First-principles data

* amorphous SiO2 with 4.1 OH per nm², bis(cyclopentadienyl)cobalt adsorbed on a full inhibitor layer of (dimethylamino)trimethylsilane (bound by SiMe3(NMe2) + H* → SiC3H9* + C2H7N; 2.8 per nm²), 1.45 nm² cell, gas at 10 Pa: transition-state theory on r2SCAN+rVV10 (remark: not checked against measurements; one patch of a glass that a learned potential made; the slab has a lower form; with estimated vibrations) log10 of the equilibrium fractional coverage of the molecular (non-dissociated) precursor state at 250 °C, ignoring its reactions -8.0
* underdense amorphous InGaZnO₄ of density 5.24 g/cm³, O atom (bonded to 2 Ga and 1 Zn; 2.96 Å from the defect) at an O vacancy (charge 0; the missing O was bonded to 2 Ga and 2 Zn; nearest metals Ga at 1.5 Å, Ga at 1.6 Å, Zn at 2.5 Å, Zn at 3.3 Å and Zn at 3.6 Å): HSE06 on r2SCAN geometries (remark: such values missed their lab check; a learned potential made the glass) nuclear quadrupole coupling constant C_Q of ¹⁷O 5.47 MHz